Calculated properties

[r2SCAN] interstitial Be in amorphous Ru80P20, relaxed from the largest voids, mean over sites (remark: a learned potential made the glass): magnetic moment of Be at the saddle point of the lowest-barrier hop = 0 Bohr magnetons, d_min(Be–X), X = any atom, at the lowest-energy-barrier saddle point = 2.14 angstrom
[optB86b-vdW on r²SCAN geometries] nickel disilicide (Fm-3m), Na_Si (remark: not checked against measurements): dissolution energy of Na with elemental bulk Na and Si as reference states = 1.03 eV
[HISS] Si on Hf's site near the interface of monoclinic HfO2(001) on amorphous SiO2, 0.4 Å into the monoclinic HfO2 from interface 2, at a site bonded to 7 O (remark: one site in one model; includes a wider rearrangement of the stack; the same calculation in HSE06 missed its lab check): U_eff = E(q+1) + E(q−1) − 2E(q) at q = 0 = 4.63 eV
[HSE06 on r²SCAN geometries] a-GaZnO (Ga:Zn = 1:1), O atom (bonded to 1 Ga and 2 Zn at 1.85 to 1.92 Å), defect-free, quenched sample 6 (remark: such values missed their lab check; a learned potential made the glass): ¹⁷O C_Q = 5.46 MHz
[HSE06 on r²SCAN geometries] a-GaZnO (Ga:Zn = 2:1), Ga atom (bonded to 5 O at 1.84 to 2.34 Å), defect-free, quenched sample 5 (remark: such values missed their lab check; a learned potential made the glass): ⁷¹Ga quadrupole coupling constant (C_Q) = 26.8 MHz
[rev-vdW-DF2] HCHO* → CH2* + O* on Ru(0001) at a MeCp precoverage of 1.9 nm⁻², 1.59 nm² cell (remark: this method missed its lab check on clean surfaces' barriers; the clean surface's cell may differ in width): difference in gas-referenced transition-state energy between the covered and clean surfaces (covered − clean) = -0.05 eV
[LC-ωPBE-D3(BJ)/SMD//B3LYP-D4] cleavage of the Si–O bond by HF in water for the Si(OH)3-OSi(OH)3 cluster model of SiO2, 1 further explicit water, etchant at 1 mol/L, associative path (remark: this method missed its lab check): Gibbs free energy of association of the separated reactants into the reactant complex at 25 °C = 22.2 kJ/mol, ΔG_TS1 referenced to the separate reactants (Si–F bond making and H transfer, T = 25 °C) = 70.1 kJ/mol, ΔG(INT1, adduct) at 25 °C relative to separated reactants = 38.7 kJ/mol, ΔG of TS2 vs. separated reactants (H transfer, 25 °C) = 39.5 kJ/mol, ΔG of the second intermediate vs. separated reactants (adduct, 25 °C) = 26.5 kJ/mol, Gibbs energy ΔG of transition state 3 (involving 2 hydrogen transfers) at 25 °C referenced to the reactants at infinite separation = 62.0 kJ/mol
[HISS] an O vacancy holding one H in amorphous Sn-Zn oxide (Sn:Zn = 2:1), mean over sites (remark: a learned potential made the glass; not checked against measurements): energy change per H on filling the vacancy from H2 gas (negative if energy is released), charge state 0 when empty and +1 when filled, E_F = E_C = -0.54 eV, energy change per H on filling the vacancy from H2 gas (negative if energy is released), charge state +2 when empty and +1 when filled, E_F = E_C = -0.83 eV
[a mean-field microkinetic model on RPBE//rev-vdW-DF2 (worse than guessing on published processes)] thermal ALD of Rh on Rh(211) from Rh(acac)(cod), then HCOOH, doses: 10 Pa for 2 s then 100 Pa for 10 s, with 5 s purges, acac: acetylacetonate, cod: 1,5-cyclooctadiene (remark: this model missed its lab check; every site acts as a step edge in the model; the precursor already loosens a ligand as it lands; the model has no sink for the precursor's carbon, so any that stays limits growth; no growth of Rh, with solid C favoured; that may be false, as this functional puts deposition too far uphill): net number of Rh atoms deposited per unit area per cycle at 100 °C = 0.00 atoms/nm²
[r²SCAN+rVV10] GaN(10-10) whose top Ga and N atoms carry one OH and one H respectively, after adsorbing 1.0 HCl per nm², 0.99 nm² cell (remark: a rebuilt layer, which a real surface needn't reach): number of severed backbonds in the slab cell = 6
[PW6B95-D3(BJ)//ωB97X-D3(BJ)] gas-phase protolysis Pt(MeCp)(CH3)2(NH2) + NH3 → Pt(MeCp)(CH3)(NH2)2 + CH4 (remark: the same calculation in ωB97M-V missed its lab check on activation energies): singlet TS enthalpy relative to isolated reactants (T = 298 K) = 180.8 kJ/mol
[ωB97M-V//ωB97X-D3(BJ)] SiH2I2 + H2O2 → SiH2IOOH + HI (gas-phase protonolysis) (remark: this method missed its lab check on activation energies; part of the path wasn't followed, so the barrier may be higher): singlet TS enthalpy relative to isolated reactants (T = 298 K) = 51.3 kJ/mol
[PBEsol on HSE06 geometries] m-hafnium(IV) oxide, (W_Hf + Ca_Hf) complex, charge -1, spin 1/2, about C1 symmetry, nucleus: O with 1 W at 1.91 Å, 1 Hf at 2.03 Å and 1 Ca at 2.22 Å, 1.91 Å from the atom with the most spin: isotropic ¹⁷O hyperfine constant A_iso = 2.22 MHz, ¹⁷O anisotropic hfi parameter (A∥ − a)/2 = -4.02 MHz, spin-up minus spin-down electron count in the atom's Voronoi cell = 0.029 electrons
[rev-vdW-DF2] bilayer of GaSe-type Ga2SSe (S-Ga-Ga-Se from the bottom) on H-MoTe2 in AbA BccB stacking, sites lettered from the bottom, anions in capitals, strained to a common lattice (remark: not checked against measurements; sensitive to the choice of valence shells): vertical separation between the closest atomic planes of neighboring layers = 3.252 angstrom
[B3LYP-D4/C-PCM] the first intermediate in the aqueous cleavage of the Si-O bond of SiF3-OAl(OH)2(H2O) (a cluster model of a silicate of Al) by HF with H3O⁺, 3 further explicit waters, etchant at 1 mol/L, its parts already together, associative path; at this point: adduct: Si–O distance to the leaving group = 1.601 angstrom
[HSE06] zincblende gallium(III) antimonide, (Va_Sb + Si_Sb) complex, in its lowest form at each charge (remark: not checked against measurements): trap level E_t − E_v (2+/0) = 0.09 eV, pressure coefficient of ε(+2/0) − E_V = -133 meV/GPa, pressure dependence of the (+2/0) level depth below E_C, d(E_C − E_T)/dP = 286 meV/GPa
[HSE06 ΔSCF] amorphous SiO2 on amorphous InGaZnO4, O atom (bonded to 3 Si at 1.76 to 1.81 Å; 4.7 Å from the defect's centre; 5.7 Å into the amorphous SiO2 from the other interface) at an O vacancy (charge +2; 3.0 Å into the amorphous SiO2 from the interface) in a stack (remark: atoms' shifts narrowly missed their lab check; one small model of the interface; includes a wider rearrangement of the stack; atoms move off their sites; includes this model's interface dipole; not converged with the cell's size): O 1s binding energy shift relative to the average inside the defect-free amorphous InGaZnO4 = 4.61 eV
[binary-encounter-Bethe (BEB) theory on G0W0 levels//ωB97X-D3(BJ)] gaseous BMe2(Me-amd), name: (N,N'-dimethylacetamidinato)dimethylborane (remark: not checked against measurements): Maxwellian electron-impact ionization rate coefficient at T_e = 2 eV = 6.8e-16 m³/s, Maxwellian electron-impact ionization rate coefficient at T_e = 3 eV = 5.2e-15 m³/s, Maxwellian electron-impact ionization rate coefficient at T_e = 5 eV = 3.3e-14 m³/s, Maxwellian electron-impact ionization rate coefficient at T_e = 10 eV = 1.7e-13 m³/s
[r²SCAN with half a core hole] amorphous indium gallium zinc oxide with an atomic ratio of In:Ga:Zn = 1:3:2, O atom (neighbours Ga at 1.88 Å (which has 4 O), Ga at 2.00 Å (4 O), Zn at 2.12 Å (5 O), In at 2.29 Å (5 O)), defect-free, quenched sample 6, 1 eV broadening, energy scale calibrated to ZnO's measured peak (remark: not checked against measurements; a learned potential made the glass): O K-edge absorption intensity at the top of peak 1 of 2 (as a cross section) = 1.34 Mb, X-ray absorption cross-section σ at the 2nd of 2 O K-edge peaks = 1.13 Mb
[HSE06 ΔSCF on r²SCAN geometries] amorphous In-Ga oxide (In:Ga = 1:5), Ga atom (with a share of the trapped electrons; neighbours O at 1.88, 1.96, 2.02 and 2.06 Å; nearest metal Ga at 2.63 Å; 1.71 Å from the defect) at an O vacancy (charge 0; the missing O was bonded to 3 Ga; nearest metals Ga at 1.5 Å, Ga at 1.7 Å, Ga at 1.9 Å, Ga at 3.6 Å and Ga at 3.6 Å) (remark: not checked against measurements; a learned potential made the glass): Ga 2p binding energy relative to the average for gallium in the defect-free film = -0.46 eV
[r2SCAN] Zr diffusion along the coincidence interface of Cu(111) with Al-terminated α-Al2O3(0001), matched at 13:4 surface cells, rotated by 13.9°, Al2O3 strained by -4.2% and -4.2% (remark: this method missed its lab check; an idealized interface; the cell's two interfaces act on each other across the thin layer): relative energy of substitutional Zr, referenced to the most stable Zr state there = 0.48 eV, energy of the Zr_Cu–V_Cu pair relative to the most stable Zr state there = 0.00 eV
[r²SCAN ΔSCF on r²SCAN+rVV10 geometries] bare (110) face of InAs, surface As atom (bonded to H and 3 In; 0.4 Å below the adsorbate-free surface's top heavy atom) beside the adsorbed product of the step MeOH → OMe* + H* (MeOH dissociates at a bond to H), coverage 0.64 per nm² (remark: its lab check passed, but had no case like this; the product may have lower forms): As 3d5/2 BE shift from the substrate signal = 0.63 eV, initial-state component of the As 3d5/2 binding energy shift with respect to the substrate line = 0.23 eV, final-state contribution to the As 3d5/2 core-level shift relative to the substrate peak = 0.40 eV
[harmonic transition-state theory on optB88-vdW//rev-vdW-DF2] reaction NiCp(NO)* → Ni(NO)* + (Cp)* on Ni-terminated δ-Ni2Si(100) (axes b < a < c) precovered with 13.4 Si per nm², 1.05 nm² cell (remark: the same calculation in rev-vdW-DF2 missed its lab check on clean surfaces' barriers; an adsorbed state may be short-lived; the barrier may be too high, as the path starts above the reactants' lowest state; the surface itself rearranges; DFT didn't follow the whole path; may be too fast, as any rise to the separated fragments isn't counted): lg(k_fwd/s⁻¹) at 200 °C = -3.3, lg(k_fwd/s⁻¹) at 300 °C = -0.4, lg(k_fwd/s⁻¹) at 400 °C = 1.6
[r²SCAN with HSE06 band edges] zincblende zinc monosulfide, Sn_S, with the pure elements as reservoirs (remark: not checked against measurements): midgap formation energy = 4.95 eV, preferred defect charge q with the electron chemical potential at mid-gap = 0.00 e